Computed values

TaNb2Si2 [P4/mbm, no. 127] was studied in LDA, where its near-Fermi-level density of states (DOS, window half-width ≈ 0.4 eV) equals 0.562 states/eV per atom.
A sheet of ordered AgBr0.5I0.5 (two stacked monolayers, same orientation, iodine over hollow sites) was studied in LDA, where its interlayer binding energy of the bilayer equals 0.175 J/m².
Within LDA, CsLaCdS3 [Cmcm, no. 63] is found to have a CBM effective mass of 0.31 m₀.
A sheet of SrH2S2 was studied in HSE12s, where its calculated E_gap equals 4.93 eV.
Within GGA-PBEsol, FrCsPtH2 [I4mm, no. 107] (1:1 superlattice) (remark: doubtful) is found to have a hole eff. mass (directional harmonic avg.) of 1.000 m₀.
Within OFR2, inverse Heusler Fe2CoSi [F-43m] is found to have a near-Fermi-level density of states (DOS, window half-width ≈ 0.4 eV) of 0.458 states/eV per atom, a spin polarisation in the vicinity of the Fermi level of 30.66 % and a maximum atom-resolved spin moment of 2.653 μ_B.
Within GGA-PBEsol, V3Mo3Sn2 [R32] (1 + 1 superlattice) is found to have a calculated E_gap of 0.00 eV.
La2Ir3NiAs4 [P-4m2, no. 115] was studied in r²SCAN, where its mean atomic volume equals 18.5 Å^3/atom.
Within PBEsol+SOC, Mo2Ni3Pt3 [R-3m, no. 166] (1:1 superlattice) (remark: doubtful) is found to have a maximum atom-resolved spin moment of 0.664 μ_B.
Within r²SCAN, Y2FeAu [P4/mmm, no. 123] is found to have a near-Fermi-level density of states (DOS, window half-width ≈ 0.4 eV) of 0.943 states/eV per atom and a spin polarisation in the vicinity of the Fermi level of -35.17 %.
ordered Hf0.5Ti0.5Pd3 [P4/mmm, no. 123] (1:1 superlattice) was studied in GGA-PBEsol, where its mean atomic volume equals 15.0 Å^3/atom.
Within GGA-PBEsol, IrPtAl2 [P-3m1, no. 164] (3:3 superlattice) is found to have a near-Fermi-level density of states (DOS, window half-width ≈ 0.4 eV) of 0.321 states/eV per atom.
YScTa2Ir4Sb4 [Pm, no. 6] (1:1 superlattice) was studied in r²SCAN+rVV10 (remark: doubtful: it includes the strain energy of another functional's geometry), where its formation enthalpy equals -0.88 eV/atom.
Within GGA-PBEsol, Hf2Sn [I4/mmm, no. 139] is found to have a mean atomic volume of 21.2 Å^3/atom.
AgInSe2 [R-3m] was studied in LDA (remark: doubtful: the average over energy may be far from the value at the Fermi level itself, and can even change the other way), where its near-Fermi-level density of states (DOS, window half-width ≈ 0.4 eV) equals 0.366 states/eV per atom.
Within HSE, V3Mo3Si2 [R-3, no. 148] (2:2 superlattice) is found to have a mean atomic volume of 13.4 Å^3/atom.
Ga2VPO8 [P-4, no. 81] (2:2 superlattice) was studied in GGA-PBEsol, where its median energy of optical transitions equals 7.891 eV.
HfTiO [P2/m, no. 10] (1:1 superlattice) was studied in r²SCAN, where its average distance from Ti to its 3 nearest neighbors equals 2.215 Å and its average distance from Hf to its 3 nearest neighbors equals 2.242 Å.
RhBiS [P213, no. 198] was studied in MACE-MPA-0 (machine-learned potential), where its mean atomic volume equals 20.1 Å^3/atom.
Within OFR2, MnCoFe2 [P4/mmm, no. 123] (1:1 superlattice) is found to have a formation enthalpy of 0.01 eV/atom.
Within rMS-RPBEl, BaPdRuSi2 [I-4m2] is found to have a reflectance R at λ = 589 nm of 44.28 %, an index of refraction at 589 nm of 2.889, an imaginary part of the refractive index at 589 nm of 2.369, an index of refraction at 193 nm of 1.748 and an imaginary part of the refractive index at 193 nm of 1.464.
Within GGA-PBEsol, AlGaTe3 [Imm2, no. 44] (1:1 superlattice) is found to have a mean atomic volume of 34.5 Å^3/atom.
Au2MnRhS4 [P2, no. 3] (1:1 superlattice) was studied in GGA-PBEsol, where its volumetric mass density equals 8.146 g/cm3, its ⟨d_NN⟩ equals 2.294 Å, its a equals 5.963 Å, its cell length b equals 3.402 Å, its lattice constant c equals 6.896 Å and its β angle of the conventional unit cell equals 97.70 degrees.
Within PET-OMat-S+D3(BJ) (machine-learned potential), Y2CS [R3m] is found to have a formation enthalpy of -1.37 eV/atom.